Calculated properties

formula; theory; r(Al···Br) of the scissile bond in the transition structure [Å]; imaginary frequency of the transition state (magnitude, rigid slab) [cm^-1]; net Bader charge of the adsorbate at the transition state [e]; ΔZPE‡ (forward) [eV]
reaction Al(CH3CH(CH2)CH3)Br2* → Al(CH3CH(CH2)CH3)Br* + Br* on Al-terminated D023-ZrAl3(110); rev-vdW-DF2; 3.08; 38; -1.20; 0.00